Simulation summary

Crystal & Space group & System & Functional & Remark & Result \\
\hline
Ca2RhPt3 & R-3m & Ir substituting for Pt, 1 in 12 & SOGGA & - & substitution energy 0.7 eV \\
NiBi2 & Pa-3 & (110) surface, 6.9 Å film & r2SCAN+rVV10 & - & density of states within about 0.4 eV of the Fermi level 0.495 states/eV per atom \\
Ni$_2$B & Fm$\bar{3}$m & neutral boron vacancy (V$_{\mathrm{B}}$), 24 atoms per supercell & MS-PBEl & - & density of states within about 0.4 eV of the Fermi level 0.539 states/eV per atom \\
SnInSb & P3m1 & (11$\bar{2}$0) facet, 6.4 Å thick layer & r2SCAN meta-GGA & - & work function 4.0 eV \\
Au3Ag8 & C2/m & (100) surface, 8.7 Å film & EAM (force field) & - & surface energy 1.1 J/m2 \\
V$_2$NiO$_6$ & Amm2 & tungsten on the vanadium site (W$_{\mathrm{V}}$) (7-fold site), site fraction 1/8 & DFT (PBEsol) & - & lattice constant a 5.166 Å; lattice constant b 5.369 Å; lattice constant c 9.193 Å; mean distance from the doped site to its nearest neighbour 1.697 Å; change in volume per atom 1.237 % \\
WVS4 & P-3m1 & Cr substituting for V, 1 in 6 & r2SCAN+D3(BJ) & - & lattice constant a 3.164 Å; lattice constant c 24.38 Å; mean distance from the doped site to its 6 nearest neighbours 2.345 Å; change in volume per atom -0.452 % \\
Nb2O2F3 & C2/c & (001) surface, 5.4 Å film & SOGGA & doubtful: it includes the strain energy of another functional's geometry & surface energy 1.1 J/m2 \\